Simulation summary

vdW-DF3-opt2 run on hafnium silicide (Hf₂Si), (100) thin film, about 10 Å thick, with Nb for the outermost Hf finished: density of states within about 0.2 eV of the Fermi level = 0.965 states/eV per atom
r2SCAN meta-GGA run on V₂CS (R3̄m, no. 166), (112̄0) surface plane, 4.6 Å film finished: density of states within about 0.2 eV of the Fermi level = 0.766 states/eV per atom
HSE06 hybrid DFT run on Sc3As2S (P-3m1), (10-10) surface, 9.8 Å film finished: density of states within about 0.2 eV of the Fermi level = 0.486 states/eV per atom
HSE12s run on Nb4CuGaC2 (P-6m2), (11-20) surface, 6.2 Å film finished: density of states within about 0.2 eV of the Fermi level = 0.475 states/eV per atom
DFT (PBEsol) run on barium cobalt nitride (Ba₂CoN₂) (C2/m, no. 12), (010) surface plane, 11.2 Å film finished: density of states within about 0.2 eV of the Fermi level = 0.576 states/eV per atom, spin polarisation near the Fermi level = -32.26 %, largest spin moment on one atom = 0.937 μB
DFT (PBEsol) run on intermetallic IrRhPd (P3̄m1, no. 164), (0001) surface plane, 13.3 Å film finished: density of states within about 0.2 eV of the Fermi level = 1.278 states/eV per atom
r2SCAN meta-GGA run on intermetallic NbAu₂ (Cmcm, no. 63) finished: density of states within about 0.2 eV of the Fermi level = 0.485 states/eV per atom
DFT-LDA run on intermetallic PtNi₂Cu₅ (I4/mmm, no. 139), (100) surface plane, 3.6 Å film finished: density of states within about 0.2 eV of the Fermi level = 1.228 states/eV per atom, spin polarisation near the Fermi level = -57.67 %, largest spin moment on one atom = 0.465 μB
r2SCAN meta-GGA run on intermetallic WIr₂In (P4/mmm, no. 123), (110) surface plane, 12.1 Å film finished: density of states within about 0.2 eV of the Fermi level = 0.539 states/eV per atom
r2SCAN+SOC run on Hf₂ZrC₂N (P3̄m1, no. 164), (112̄0) surface plane, 9.8 Å film finished: density of states within about 0.2 eV of the Fermi level = 0.283 states/eV per atom
DFT-LDA run on calcium ruthenium copper silicide (CaRuCuSi₂), (100) thin film, about 8 Å thick, with Sr for the outermost Ca finished: density of states within about 0.2 eV of the Fermi level = 0.609 states/eV per atom
DFT (PBEsol) run on intermetallic Zr₄NiGa (I422, no. 97), (100) surface plane, 6.7 Å film finished: density of states within about 0.2 eV of the Fermi level = 0.974 states/eV per atom